We ran LAK on ordered Sn0.2Si0.8C (space group R3m) and found that its calculated VBM–CBM gap is 1.69 eV. We ran PBE on Pt2CoNiAl4 (space group P4/mmm) and found that its near-Fermi-level density of states (DOS, window half-width ≈ 0.2 eV) is 0.436 states/eV per atom. When cubic HfO2 (space group Fm-3m) is calculated with GW (G0W0 from LDA), the calculated VBM–CBM gap is 5.62 eV. In the lab, HfO2 (monoclinic, P21/c) shows a band gap of 6.0 eV (approximate). We ran PBE on K2AgFeF6 (space group Fm-3m) (+2% uniaxial strain along [111]) (remark: not the ground state; doubtful) and found that its hole conductivity effective mass (directional harmonic mean) is 1.172 m₀. We ran GFN1-xTB (tight binding) on Ti3NbC4 (space group P-43m) (-2% uniaxial strain along [110]) and found that its volume is 11.9 Å^3/atom. We ran PBE on rutile-type nickel(II) fluoride and found that its me* is 2.14 m₀. When TiSi4C5 (space group R3m) is calculated with GFN1-xTB (tight binding), the Debye temperature from elastic constants is 813.0 K. We ran PBE+U on Sr2VTaO6 (space group I4/m) and found that its enthalpy of formation is -3.28 eV atom⁻¹. When Tl5RbCl5Br (space group Pmmm) (-1.6% biaxial strain in the (001) plane) is calculated with PET-OMat-S (machine-learned potential), the ΔE vs. the undeformed cell is 1.555 meV/atom and the mean biaxial stress (tension positive) is -0.445 GPa. When Co4GeP (space group P-6m2) is calculated with SevenNet-0 (machine-learned potential), the C11 is 20.52 GPa, the C12 is 458.6 GPa, the C13 is 120.4 GPa, the C33 is 290.6 GPa and the C44 is 1.33 GPa. When ordered YSc0.5Ga0.5N2 (space group R-3m) is calculated with PBE, the me* is 0.33 m₀. We ran r2SCAN on PbSiAs2 (space group P3m1) (remark: doubtful: it includes the strain energy of another functional's geometry) and found that its enthalpy of formation is 0.25 eV atom⁻¹. We ran PBEsol on Ni2Ga (space group Cmmm) and found that its calculated VBM–CBM gap is 0.00 eV. When NaSb2 (space group Fd-3m) is calculated with r2SCAN, the bulk modulus B is 39 GPa. We ran PBE on Zn3SSeTe (space group P3m1) and found that its Debye temperature from elastic constants is 263.8 K. We ran PBE on ordered W0.5Mo0.5Co3 (space group P-6m2) (-1.5% uniaxial strain along [11-20]) and found that its magnetic moment per atom is 0.23 μ_B/atom.